According to DD-r²SCANH+SOC, Cd5S3Te2 (space group C2) has a theoretical VBM–CBM gap of 1.9 eV. Experimentally, CdS0.6Te0.4 (alloy) has an optical gap of 1.54 eV (film, direct allowed transition, Tauc plot).
According to vdW-DF3-opt1, Y4Au3Zn (space group P4/mmm) has a theoretical VBM–CBM gap of 0.0 eV.
At the DFT (LDA) level, ScTiAu₄Al₂ (space group P4/mmm) shows a theoretical VBM–CBM gap of 0.0 eV.
According to HSE06+D3(BJ), Bi2S3 (space group C2/c) has a theoretical VBM–CBM gap of 1.6 eV. Experimentally, Bi2S3 (phase not stated) has a band gap of 1.3 eV (direct, approximate).
According to DFT-HSE06, Sr₃Ga₂SnSi (space group Imm2) ([001], [100] shear strain component = +2.25%) has a theoretical VBM–CBM gap of 0.0 eV.
According to DFT-r2SCAN, ZrTaMo₃ (space group Fmm2) has a theoretical VBM–CBM gap of 0.0 eV.
At the PBEsol+DMFT level, Mn₂FePb (space group F4̄3m) (remark: not the ground state) shows a theoretical VBM–CBM gap of 0.0 eV.
According to DFT-HSE06, WCu₂ (space group P6/mmm) has a theoretical VBM–CBM gap of 0.0 eV.